crystal; space group; method; mean bond length at the Sc site for 4-fold coordination [angstrom]
Ga4ScAl3P8; Fmm2; DFT-PBEsol; 2.515
ScInGa4Al6N12; P1; DFT-r2SCAN; 2.074
GaScO3; Cm; DFT-PBEsol; 2.026
Sc2AlBP4; Cm, monoclinic; DFT-PBEsol; 2.566
ScBiO2S; Cmcm, orthorhombic; DFT-PBEsol; 2.056
InGaSc2O6 (indium gallium scandium oxide); Cm, monoclinic; DFT-PBE; 2.080